Calculated properties

Within optB88-vdW//rev-vdW-DF2, C adlayer on the Al-terminated θ-CuAl₂(001) surface (slab cell with a surface area of 1.46 nm²) (remark: not checked against measurements) is found to have a mean formation energy per adsorbate (0.7 per nm², against CH4(g) and H2(g)) of 1.83 eV. an adlayer of MoCp on Mo(111) (1.55 nm² cell) was studied in r2SCAN+rVV10//rev-vdW-DF2 (remark: not checked against measurements), where its mean formation energy per adsorbate (4.5 per nm², against Mo(s), CH4(g) and H2(g)) equals 5.01 eV. Within rev-vdW-DF2, an adlayer of atomic P on Ni/Si-terminated NiSi(111) (1.16 nm² cell) (remark: not checked against measurements) is found to have a mean formation energy per adsorbate (13.8 per nm², against PH3(g) and H2(g)) of -0.47 eV and a mean formation energy per adsorbate (15.5 per nm², against PH3(g) and H2(g)) of -0.28 eV. an atomic P overlayer on Si-terminated PtSi(011), with axes b < a < c (slab cell with a surface area of 1.58 nm²) was studied in rev-vdW-DF2 (remark: not checked against measurements), where its mean formation energy per adsorbate (0.6 per nm², against PH3(g) and H2(g)) equals -0.23 eV, its mean formation energy per adsorbate (2.5 per nm², against PH3(g) and H2(g)) equals -0.55 eV, its mean formation energy per adsorbate (5.1 per nm², against PH3(g) and H2(g)) equals -0.54 eV, its mean formation energy per adsorbate (7.6 per nm², against PH3(g) and H2(g)) equals -0.54 eV and its mean formation energy per adsorbate (10.1 per nm², against PH3(g) and H2(g)) equals -0.48 eV.